Calculations on an In atom (bonded to 5 O; 3.60 Å from the defect) at an O vacancy (charge 0; the missing O was bonded to 2 Ga and 1 Zn; nearest metals Ga at 2.1 Å, Ga at 2.4 Å, Zn at 2.6 Å, In at 3.6 Å and In at 3.6 Å) in amorphous InGaZnO₄ with a low mass density of 4.75 g cm⁻³ with r²SCAN (remark: such values missed their lab check, which had only other elements; a learned potential made the glass) yield a quadrupole coupling C_Q of ¹¹⁵In of 284 MHz and a field-gradient asymmetry η of 0.81.
With r2SCAN ΔSCF on r2SCAN+rVV10 geometries, we obtain for a surface Ti atom (bonded to 5 N, and to Cl of the adsorbate; 0.1 Å below the adsorbate-free surface's top heavy atom; one of 4 alike) beside intact adsorbed HfCl4 on bare TiN(100) (coverage 0.86 per nm²) (remark: its lab check passed, but had no case like this; its calibration, in a metal, may not carry over) a core-level Ti 2p3/2 binding energy (from the Fermi level, calibrated to one measured line) of 454.77 eV.
Calculations on gaseous TiCp(OH) (name: (cyclopentadienyl)(hydroxo)titanium) with ωB97M-V//ωB97X-D3(BJ) yield a change in the cation's energy on relaxing from the neutral's geometry of -0.12 eV.
Calculations on a full inhibitor layer of (dimethylamino)trimethylsilane (bound by SiMe3(NMe2) → SiC5H14N* + ½ H2) on clean Cu(100) surface (1.01 nm² supercell, coverage of 2.0 molecules/nm²) with r2SCAN+rVV10 (remark: the full layer is unfavourable at 200 °C and 100 Pa) yield a diameter of the widest opening once the most weakly held molecule is removed of 6.1 Å, a fraction of the surface covered by the molecules' van der Waals spheres of 0.82, a diameter of the widest opening of 2.3 Å and a mean height of the molecules' top atoms above the surface of 5.5 Å.
Calculations on the reaction Ru(CH2CHCHCH2)(PhEt)* + O* → Ru(CH2CHCHCH2)* + cyclo[C(CH2CH3)CH(O)CHCHCHCH]* on Ru(10-15) (PhEt: ethylbenzene) with r2SCAN+rVV10//rev-vdW-DF2 (remark: the same calculation in rev-vdW-DF2 missed its lab check; the path may rise further; a much lower path may exist; only an estimate, as no saddle converged) yield an activation barrier from the separately adsorbed reactants of 3.18 eV.
Calculations on the etch step F2(g) → F (on a further Si) + F (on a further Si and a further Si), with the surface's Si-Si parted (the first reaction of F2 near the Si-Si back bond of (*Si)SiF3; once the site has reacted with 2 F2) on F-terminated Si(100)-(2×1), one F per dimer atom (1.18 nm^2 surface supercell) with transition-state theory on RPBE//r2SCAN+rVV10 (remark: r2SCAN+rVV10 missed its lab check on barriers; a lower path may exist; another bond may react more easily; the saddle may be that of another motion) yield a log10 of the rate of crossing the barrier in s⁻¹ (from the gas at 1 Torr, per free site, 25 °C) of -4.8, a log10 of the rate of crossing the barrier in s⁻¹ (from the gas at 1 Torr, per free site, 250 °C) of -1.4 and a log10 of the rate of crossing the barrier in s⁻¹ (from the gas at 1 Torr, per free site, 600 °C) of 0.6.
Calculations on a surface Si atom (bonded to 2 Si and 3 Ti, and to 2 C of the adsorbate; 0.1 Å below the adsorbate-free surface's top heavy atom) beside intact adsorbed CoCp(CO)2 on clean C54 TiSi₂(001) surface (coverage 0.64 × 10¹⁴ cm⁻²) with PBEsol ΔSCF on r2SCAN+rVV10 geometries (remark: its lab check passed, but had no case like this; the thin slab distorts; the surface is metastable, as it has a lower form; at best metastable, as a reacted form is lower; a bond of the surface opens) yield a core-level Si 2p3/2 binding energy (from the Fermi level, calibrated to one measured line) of 99.63 eV and a core-level Si 2p3/2 binding-energy shift (relative to the substrate's own line) of 0.48 eV.
Calculations on Alᵢ in cubic GaSb (growth conditions chosen to minimise the dopant's formation energy, Al chemical potential -0.06 eV referenced to the element) with r2SCAN+rVV10 with HSE06 band edges + a hydrogenic model with r2SCAN's band mass (remark: an unsure finite-size correction; a lower state may be missing; not checked against measurements) yield a formation energy with Fermi level at valence band top (charge 0) of 2.76 eV.
Calculations on the gas-phase reaction LaCp2(NEt2) → LaCp2 + NEt2 with a collision-limit estimate on CCSD(T)//PBE0-D3(BJ) (remark: not checked against measurements; a large T1 diagnostic) yield a log10 of an upper bound on the high-pressure rate constant in s⁻¹ (200 °C) of -19.7, a log10 of an upper bound on the high-pressure rate constant in s⁻¹ (300 °C) of -12.9 and a log10 of an upper bound on the high-pressure rate constant in s⁻¹ (400 °C) of -8.1.
Calculations on the gas-phase reaction Hf(MeCp)(OiPr)3 → Hf(MeCp)(OH)(OiPr)2 + propene with transition-state theory on r2SCAN-D4//PBE0-D3(BJ) (remark: not checked against measurements) yield a log10 of the high-pressure rate constant in s⁻¹ (200 °C) of -13.0, a log10 of the high-pressure rate constant in s⁻¹ (300 °C) of -8.3 and a log10 of the high-pressure rate constant in s⁻¹ (400 °C) of -5.0.
Calculations on an O atom (bonded to 2 Hf at 2.05 Å and 1 Zr at 2.15 Å; 1.4 Å into the amorphous Hf0.5Zr0.5O2 from the interface) in a stack of a-Hf₀.₅Zr₀.₅O₂/a-SiO₂ stack with PBEsol ΔSCF on HSE06 geometries (remark: atoms' shifts narrowly missed their lab check; one small model of the interface) yield a core-level O 1s binding-energy shift (relative to the mean line inside the amorphous Hf0.5Zr0.5O2) of 0.27 eV, an initial-state part of the O 1s shift (relative to the mean line inside the amorphous Hf0.5Zr0.5O2) of 0.07 eV and a final-state (screening) part of the O 1s shift (relative to the mean line inside the amorphous Hf0.5Zr0.5O2) of 0.20 eV.
Calculations on the gas-phase dissociation CH3C≡CH → CH3CC + H (parent molecule: propyne) with ωB97M-V//ωB97X-D3(BJ) (remark: not checked against measurements) yield a bond dissociation energy at 0 K of 5.83 eV.